r2SCAN run on Pb4AuRb3 (#59), temperature: 300, doping: 20 finished: complexity factor N_v*K* at an electron doping level of 10²⁰ cm⁻³ and T = 300 K = 2.4, n-type PF_best/PF_worst at room temperature and the optimal doping for the best axis = 7.0, complexity factor (p-type, 10²⁰ carriers/cm³, 300 K) = 2.7, best-to-worst-axis S²σ ratio at room temperature, at the hole concentration that maximizes the best-axis S²σ = 68.5
r2SCAN run on LiSrSb (Pnma), temperature: 300, doping: 20 finished: complexity factor N_v*K* at an electron doping level of 10²⁰ cm⁻³ and T = 300 K = 2.9, n-type PF_best/PF_worst at room temperature and the optimal doping for the best axis = 2.3, complexity factor (p-type, 10²⁰ carriers/cm³, 300 K) = 1.3, best-to-worst-axis S²σ ratio at room temperature, at the hole concentration that maximizes the best-axis S²σ = 1.4